Simulation summary

* orthorhombic La3 O1 Sn1 (Imm2): r2SCAN formation energy per atom -1.64 eV/atom
* hexagonal Hf1 O2 Sc1 (P63/mmc), using the ScHfN2 cell parameters: r2SCAN electronic DOS in a window of about ±0.2 eV centered on the Fermi energy 0.429 states/eV per atom
* hexagonal In1 Sb2 Ti6 (P-62m): PBEsol (remark: without LO-TO splitting) ω_max(Γ) 311 cm^-1
* CaPdSn (P4/nmm), on the lattice of CaNiSn: LDA electronic DOS in a window of about ±0.2 eV centered on the Fermi energy 0.588 states/eV per atom
* monoclinic In2 Li2 Se3 Te1 (C2): r²SCAN+D3(BJ)-ATM static dielectric constant κ 8.6
* B20 RuGe (P213), +0.75% biaxial strain parallel to (111): r2SCAN strain energy E_s 1.963 meV atom⁻¹, mean biaxial stress (tension positive) 2.872 GPa
* trigonal Ag2 Ba1 Sb2 Sr1 (P-3m1): PET-OMAD-S (machine-learned potential) G_VRH 27.32 GPa, Young's modulus (Voigt–Reuss–Hill average) 67.73 GPa, second-order elastic constant C11 107.5 GPa, second-order elastic constant C12 35.87 GPa, second-order elastic constant C13 24.71 GPa, second-order elastic constant C33 44.86 GPa
* rhombohedral Br2 K1 (R-3m): r2SCAN mass density 2.417 g/cc, average nearest-neighbor distance 2.875 Å, length of lattice vector a 5.361 Å, unit-cell parameter c 32.95 Å, average distance from the Br site to its first coordination shell 2.713 Å